DFT results

an M-phase (P21/c) HfO₂ (-111) film with 6 layers of metal ions and vacuum on both sides (unpassivated, 44 Å² cell containing 2 Dy_Hf and 1 oxygen vacancy, dopants in the second cation layer from the surface) was studied in LDA on r²SCAN+rVV10 geometries (remark: not checked against measurements), where its solution energy (taking up bixbyite Dy2O3 and giving off monoclinic HfO2) equals 0.336 eV per Dy and its change on doping in the vacuum-level step (face near the dopants minus far face) equals -0.07 eV.